Simulation summary

amorphous In-Ga-Zn oxide (In:Ga:Zn = 2:3:1), O atom (neighbours Ga at 1.80 Å (which has 4 O), Ga at 1.95 Å (5 O), In at 2.14 Å (5 O); 2.65 Å from the defect) at interstitial H (charge -1; as H on metal; nearest metals In at 1.9 Å, In at 1.9 Å, In at 2.8 Å, Ga at 3.0 Å and Ga at 3.1 Å) by r²SCAN ΔSCF (remark: not checked against measurements; a learned potential made the glass; usually not the lowest form at this charge; includes a lasting rearrangement of the glass; without the cell's charged background, about 0.2 eV higher per unit of positive charge) -> O 1s XPS binding energy shift vs. the mean over O atoms in the defect-free film -1.00 eV
amorphous In-Zn oxide (In:Zn = 1:5), O atom (neighbours Zn at 1.95 Å (which has 4 O), Zn at 1.96 Å (4 O), Zn at 2.15 Å (4 O), In at 2.18 Å (6 O); 2.9 Å from the defect) at an O vacancy holding one H (charge +1; as H on metal; the missing O was bonded to 2 In and 2 Zn; nearest metals Zn at 2.0 Å, Zn at 2.0 Å, In at 2.2 Å, In at 2.9 Å and Zn at 3.2 Å) by HSE06 ΔSCF on r²SCAN geometries (remark: not checked against measurements; a learned potential made the glass; without the cell's charged background, about 0.2 eV higher per unit of positive charge) -> O 1s XPS binding energy shift vs. the mean over O atoms in the defect-free film 0.04 eV
a-Al2O3 on (-201)-oriented β-Ga2O3, O atom (bonded to 4 Ga at 1.85 to 2.17 Å; 5.0 Å from the defect's centre; 3.4 Å into the β-Ga2O3 from the interface) at an O vacancy (charge 0; 3.1 Å into the β-Ga2O3 from the interface) in a stack by HSE06 ΔSCF (remark: atoms' shifts narrowly missed their lab check; one small model of the interface; the glass has partly ordered) -> O 1s CLS vs. the mean O 1s line in pristine β-Ga2O3 0.04 eV
Al2O3 on GaN(0001), O atom (bonded to 3 Al at 1.85 to 1.89 Å; 2.8 Å from the defect's centre; 3.5 Å into the amorphous Al2O3 from the interface at the N face (000-1) of GaN) at interstitial H (charge +1; 5.3 Å into the amorphous Al2O3 from the interface at the N face (000-1) of GaN) in a stack by HSE06 ΔSCF (remark: atoms' shifts narrowly missed their lab check; one small model of the interface; the glass has partly ordered; includes a wider rearrangement of the stack) -> O 1s XPS peak shift toward higher binding energy from the average position inside the amorphous Al2O3 before the defect is introduced 0.70 eV
(001)-oriented monoclinic HfO2 on amorphous SiO2, O atom (bonded to 2 Si at 1.63 Å and 1 Hf at 2.79 Å; 4.2 Å from the defect's centre; 1.7 Å into the amorphous SiO2 from the interface) at an O vacancy (charge +2; 0.6 Å into the amorphous SiO2 from the interface) in a stack by HSE06 ΔSCF (remark: atoms' shifts narrowly missed their lab check; one small model of the interface; includes this model's interface dipole) -> ΔE_B(O 1s) relative to the average inside defect-free monoclinic HfO2 2.40 eV
α-cristobalite SiO2(101) with 4.9 Q³ silanols/nm², O atom (in C9H17N2O3Ti; bonded to 2 O) of the adsorbed product of the step O-Ti(C5H5)(NMe2)2* + O3 → O-Ti(NMe2)2(C5H5O3)* (earlier: TiCp(NMe2)3 binds at O-H and loses NMe2 as HNMe2), adsorbate coverage of 0.61 per nm² by PBEsol ΔSCF on r²SCAN+rVV10 geometries (remark: not checked against measurements; the product may have lower forms; less sure, as electrons probably drifted into a level that the hole pulls down) -> ΔE_B(O 1s) vs. gaseous O3 (O bonded to 2 O) -6.96 eV
amorphous SiO2/amorphous InGaZnO4 heterostructure, O atom (bonded to 1 Ga at 1.97 Å and 2 In at 2.10 to 2.11 Å; 2.4 Å from the defect's centre; 1.4 Å into the amorphous InGaZnO4 from the interface) at an O vacancy (charge +2; 2.2 Å into the amorphous InGaZnO4 from the interface) in a stack by PBEsol ΔSCF on HSE06 geometries (remark: atoms' shifts narrowly missed their lab check; one small model of the interface; includes a wider rearrangement of the stack; an unsure alignment; the defect has rebonded away from its first site) -> O 1s XPS peak shift toward higher binding energy from the average position inside the amorphous InGaZnO4 before the defect is introduced 0.31 eV, ΔE_init(O 1s) relative to the mean binding energy inside defect-free a-InGaZnO4 0.35 eV, screening contribution to the O 1s binding-energy shift with respect to the average inside the a-InGaZnO4 without the defect -0.04 eV
HfO2 (amorphous, 6.7 surface OH per nm²), O atom (in a molecule with no bond to the surface; bonded to S; one of 2 alike) of intact adsorbed MeSO3H, adsorbate coverage of 0.84 per nm² by r²SCAN ΔSCF on r²SCAN+rVV10 geometries (remark: not checked against measurements; one small patch, and a learned potential made the glass; at best metastable, as a reacted form is lower) -> O 1s binding energy minus that of O bonded to S in gaseous CH3SO3H -1.65 eV, initial-state part of the O 1s shift (relative to O bonded to S in gaseous MeSO3H) -0.53 eV, final-state (screening) part of the O 1s shift (relative to O bonded to S in gaseous MeSO3H) -1.12 eV
In2O3 in the amorphous state, O atom (neighbours In at 2.09 Å (which has 6 O), In at 2.12 Å (6 O), In at 2.19 Å (5 O); 3.82 Å from the defect) at interstitial H (charge -1; as H on metal; nearest metals In at 1.9 Å, In at 2.1 Å, In at 2.9 Å, In at 3.3 Å and In at 3.4 Å) by r²SCAN ΔSCF (remark: not checked against measurements; a learned potential made the glass; usually not the lowest form at this charge; without the cell's charged background, about 0.2 eV higher per unit of positive charge) -> O 1s XPS binding energy shift vs. the mean over O atoms in the defect-free film -0.68 eV
clean (001) face of TiSi2 in the C54 structure, O atom (in Cl2MoO; bonded to Mo, and to Si and Ti of the surface) of reacted MoOCl4 (split into Cl2Mo (on Si and Ti), O (on Si and Ti) and 2 × Cl (on Ti)), adsorbate coverage of 0.64 per nm² by r²SCAN ΔSCF on r²SCAN+rVV10 geometries (remark: not checked against measurements; the thin slab distorts; the surface is metastable, as it has a lower form; other products may be lower) -> ΔBE(O 1s) vs. O bonded to Mo in MoOCl4(g) (adsorbate-free surface work function Φ added) -5.17 eV, O 1s BE shift, initial-state part (adsorbate-free surface WF added, reference: O bonded to Mo in gas-phase MoOCl4) -3.13 eV, electronic relaxation part of the work-function-corrected oxygen 1s XPS shift vs. O attached to Mo in MoOCl4 vapour (Φ of the adsorbate-free surface added) -2.04 eV
clean monoclinic ZrO2(-111) surface, O atom (bonded to C, and to Zr of the surface; O-C 1.16 Å, O-surface Zr 2.49 Å; one of 2 alike) of intact adsorbed dicobalt hexacarbonyl tert-butylacetylene, adsorbate coverage of 0.75 per nm² by HSE06 ΔSCF on r²SCAN+rVV10 geometries (remark: not checked against measurements; at best metastable, as a reacted form is lower; less sure, as electrons probably drifted into a level that the hole pulls down) -> core-level O 1s binding-energy shift (relative to O bonded to C in gaseous CCTBA) -1.30 eV
hydroxylated (0001) surface of hexagonal La2O3 with 10.0 OH groups per nm², surface O atom (bonded to 2 La, and to Si of the adsorbate; 0.1 Å above the adsorbate-free surface's top heavy atom) beside reacted SiCl4 (split into Cl3Si (on O) and Cl (on La)), adsorbate coverage of 0.83 per nm² by PBEsol ΔSCF on r²SCAN+rVV10 geometries (remark: its lab check passed, but had no case like this; one of several forms of this termination; the surface is metastable, as it has a lower form; the substrate's O line converged slowly; other products may be lower; a little less sure, as it converged slowly) -> O 1s chemical shift referenced to the substrate's own O 1s line 2.01 eV
amorphous In-Ga oxide (In:Ga = 3:1), O atom (of a hydroxyl; neighbours In at 2.25 Å (which has 5 O), In at 2.28 Å (6 O), In at 2.36 Å (7 O); H at 1.013 Å; 1.01 Å from the defect) at interstitial H (charge -1; as a hydroxyl; nearest metals In at 2.5 Å, In at 2.5 Å, In at 2.6 Å, In at 2.8 Å and In at 3.2 Å) by r²SCAN ΔSCF (remark: a learned potential made the glass; metals trap two of the electrons, and in HSE06 such forms are almost never as stable as charge +1; includes a lasting rearrangement of the glass; without the cell's charged background, about 0.2 eV higher per unit of positive charge) -> O 1s XPS binding energy shift vs. the mean over O atoms in the defect-free film 0.50 eV
SiO2 layer on the 4H-SiC(1-100) surface, O atom (bonded to 2 Si at 1.63 to 1.65 Å with an angle of 123°; 3.4 Å from the defect's centre; 0.3 Å into the amorphous SiO2 from the interface) at interstitial H (charge 0; spin moment 1 μB; 0.1 Å into the 4H-SiC from the interface) in a stack by r²SCAN ΔSCF on HSE06 geometries (remark: atoms' shifts narrowly missed their lab check; one small model of the interface; the mean of any spin-split line) -> O 1s BE shift vs. the same atom without the defect -0.01 eV
cubic Y2O3 [Ia-3], defect pair of substitutional F on the O site and substitutional Zr on the Y site, charge 0, on the Y site with 6 O at 2.25 to 2.33 Å, atom: O with 1 Zr at 2.07 Å and 3 Y at 2.28 to 2.35 Å, 2.1 Å from the defect by HSE06 ΔSCF on r²SCAN geometries (remark: such values missed their lab check) -> O 1s binding energy shift with respect to the pristine bulk 0.25 eV
monoclinic Ga2O3, defect pair of substitutional Ti on the Ga site and an O interstitial, charge -1, on the Ga site with 6 O at 1.94 to 2.07 Å, atom: O with 1 Ti at 1.91 Å, 2 Ga at 1.93 Å and 4 O at 2.22 to 2.48 Å, part of the defect by HSE06 ΔSCF on r²SCAN geometries (remark: such values missed their lab check) -> O 1s XPS chemical shift vs. the mean of all oxygen sites in the defect-free crystal -2.03 eV
amorphous In-Ga mixed oxide with a molar In-to-Ga ratio of 1:1, O atom (neighbours Ga at 1.87 Å (which has 4 O), Ga at 1.92 Å (5 O), Ga at 2.01 Å (5 O)), quenched structure 7, no defects by r²SCAN ΔSCF (remark: not checked against measurements; a learned potential made the glass) -> O 1s XPS binding energy shift vs. the mean over O atoms in the defect-free film 0.47 eV
clean anatase-TiO2(101) slab, O atom (in C9H21O3Ti; bonded to C and Ti, and to Ti of the surface; one of 2 alike) of the adsorbed product of the step Ti(OiPr)4 → Ti(OiPr)3* + OiPr*, adsorbate coverage of 0.86 per nm² by PBEsol ΔSCF on r²SCAN+rVV10 geometries (remark: not checked against measurements; the product may have lower forms) -> core-electron binding-energy shift of O 1s relative to O bonded to C and Ti in Ti(OiPr)4 vapour 0.63 eV
amorphous In-Ga mixed oxide with a molar In-to-Ga ratio of 1:2, O atom (neighbours Ga at 1.78 Å (which has 4 O), Ga at 1.79 Å (4 O); 3.12 Å from the defect) at an O vacancy (charge +2; the missing O was bonded to 2 In and 1 Ga; nearest metals In at 2.2 Å, In at 2.3 Å, Ga at 2.8 Å, Ga at 3.3 Å and Ga at 3.5 Å) by r²SCAN ΔSCF (remark: not checked against measurements; a learned potential made the glass; includes a lasting rearrangement of the glass; without the cell's charged background, about 0.2 eV higher per unit of positive charge) -> O 1s XPS binding energy shift vs. the mean over O atoms in the defect-free film -0.44 eV
amorphous Ga-Zn mixed oxide with a molar Ga-to-Zn ratio of 1:2, O atom (neighbours Ga at 1.86 Å (which has 4 O), Ga at 1.89 Å (3 O), Zn at 1.91 Å (3 O); 2.85 Å from the defect) at an O vacancy with one H 3.8 Å away (charge -1; as H on metal; the missing O was bonded to 2 Ga and 1 Zn; the metals nearest to the vacant site are Zn at 1.7 Å, Ga at 1.8 Å, Zn at 2.1 Å, Zn at 2.4 Å and Zn at 2.8 Å) by r²SCAN ΔSCF (remark: not checked against measurements; a learned potential made the glass; metals trap two of the electrons, and in HSE06 such forms are almost never as stable as charge +1; without the cell's charged background, about 0.2 eV higher per unit of positive charge) -> O 1s XPS binding energy shift vs. the mean over O atoms in the defect-free film 0.03 eV
clean (110)-oriented InP surface, O atom (bonded to Mo, and to In of the surface; one of 2 alike) of intact adsorbed MoO2Cl2, adsorbate coverage of 0.68 per nm² by r²SCAN ΔSCF on r²SCAN+rVV10 geometries (remark: not checked against measurements; less sure, as electrons probably drifted into a level that the hole pulls down) -> O 1s binding energy shift relative to O bonded to Mo in gas-phase MoO2Cl2 -2.61 eV, final-state effect on the O 1s core-electron binding energy shift from O bonded to Mo in gaseous MoO2Cl2 -2.40 eV
amorphous In-Zn mixed oxide with a molar In-to-Zn ratio of 1:2, O atom (neighbours Zn at 1.95 Å (which has 4 O), Zn at 1.99 Å (3 O), In at 2.11 Å (5 O), In at 2.34 Å (6 O); 2.7 Å from the defect) at an O vacancy holding two H (charge 0; as two H on metals; the missing O was bonded to 1 In and 3 Zn; nearest metals Zn at 1.9 Å, Zn at 2.0 Å, In at 2.1 Å, Zn at 2.7 Å and Zn at 2.9 Å) by r²SCAN ΔSCF (remark: not checked against measurements; a learned potential made the glass) -> O 1s XPS binding energy shift vs. the mean over O atoms in the defect-free film 0.61 eV
amorphous Ga-Zn mixed oxide with a molar Ga-to-Zn ratio of 1:1, O atom (of a hydroxyl; neighbours Zn at 2.04 Å (which has 4 O), Zn at 2.08 Å (4 O), Zn at 2.15 Å (4 O); H at 0.983 Å; 0.98 Å from the defect) at interstitial H (charge +1; as a hydroxyl; nearest metals Zn at 2.4 Å, Zn at 2.5 Å, Zn at 2.5 Å, Ga at 3.0 Å and Zn at 3.0 Å) by LAK ΔSCF on r²SCAN geometries (remark: a learned potential made the glass; without the cell's charged background, about 0.2 eV higher per unit of positive charge) -> O 1s XPS binding energy shift vs. the mean over O atoms in the defect-free film 1.59 eV
amorphous In-Ga-Zn oxide (In:Ga:Zn = 1:1:4), O atom (of a hydroxyl; neighbours Zn at 2.07 Å (which has 5 O), In at 2.25 Å (4 O), In at 2.27 Å (6 O); H at 0.984 Å; 0.98 Å from the defect) at an O vacancy holding two H (charge +2; as one H on metal and a hydroxyl; the missing O was bonded to 2 In and 2 Zn; nearest metals In at 1.9 Å, Zn at 2.1 Å, Zn at 2.2 Å, Ga at 3.1 Å and In at 3.2 Å) by LAK ΔSCF on r²SCAN geometries (remark: a learned potential made the glass; without the cell's charged background, about 0.2 eV higher per unit of positive charge) -> O 1s XPS binding energy shift vs. the mean over O atoms in the defect-free film 1.00 eV